{"formula": "HfAuZn4", "sg": "P6/mmm", "case": "(11-20) surface, 4.3 Å film", "xc": "r²SCAN", "workfunction [eV]": 4.30}
{"formula": "PdZr₆Se₂", "sg": "#189", "case": "(101̄0)-oriented surface, 12.9 Å thick film", "xc": "r2SCAN+SOC", "workfunction [eV]": 3.61}
{"formula": "Pt₂FeZr₅", "sg": "#55", "case": "(010)-oriented surface, 10.3 Å thick film", "xc": "HSE06", "workfunction [eV]": 3.47}
{"formula": "SnNiTiS₃", "case": "tin-site bismuth in a sheet, 1 out of 6", "xc": "r²SCAN", "remark": "doubtful", "workfunction [eV]": 4.47}